First-principles data

PBEsol gives copper zinc germanide (Cu6ZnGe) (P-6m2, #187) (+1.6% biaxial strain in the (0001) plane, other dimensions held) a density of states within about 0.2 eV of the Fermi level of 0.320 states/eV per atom, an energy relative to the unstrained cell of 6.178 meV/atom and a mean in-plane stress, positive in tension of 5.039 GPa. LDA gives NiAs-type titanium arsenide (P6_3/mmc, #194) a density of states within about 0.2 eV of the Fermi level of 0.810 states/eV per atom and a mean Fermi velocity of 2.741 10⁵ m/s. PBE predicts that the Ag-In-Sn compound AgInSn (Cm, #8) (+1% biaxial strain in the (010) plane) has a lattice constant a of 11.23 Å, a lattice constant b of 4.202 Å, a lattice constant c of 3.160 Å, a density of 7.871 g/cm³, a mean distance to the nearest neighbour of 3.091 Å and a shortest distance from Ag to its first shell of neighbours of 3.086 Å. LDA predicts that a sheet of CrAsSe4 (-3% biaxial strain in its plane) has a net magnetic moment of 0.30 μB per atom. PBE predicts that the Ho-Cr-Al compound HoCr4Al8 (I4/mmm, #139) has a formation energy of -0.21 eV per atom. GFN1-xTB (tight binding) gives WSSe (P-6m2) (-1% biaxial strain in the (0001) plane) a volume of 17.6 Å³ per atom. SCAN gives iron cobalt zinc silicide (FeCoZnSi) (F-43m, #216) (at 9 GPa) a volume of 11.1 Å³ per atom. PBE predicts that Ni16Zr6Si7 G-phase has a volume of 12.9 Å³ per atom. PBEsol predicts that wadsleyite (magnesium orthosilicate) (+0.5% uniaxial strain along [001]) (remark: doubtful) has a hole mass (harmonic mean over directions) of 2.323 m_e. PBEsol predicts that niobium zirconium titanium silicide (NbZrTi2Si4) (Pmmm, #47) has a computed band gap of 0.00 eV. PBEsol gives ordered Al0.5Ga0.5BN2 (Amm2, #38) (-2% uniaxial strain along [001]) a longest distance from Al to its first shell of neighbours of 1.843 Å and a mean transverse strain of 0.621 %. r2SCAN predicts that ZrSiC2 (P6_3mc, #186) (-0.75% uniaxial strain along [0001]) has a lattice constant a of 3.313 Å, a lattice constant c of 11.17 Å, a density of 4.484 g/cm³, a mean distance to the nearest neighbour of 1.969 Å, a shortest distance from C to its first shell of neighbours of 1.884 Å and a longest distance from C to its first shell of neighbours of 2.116 Å.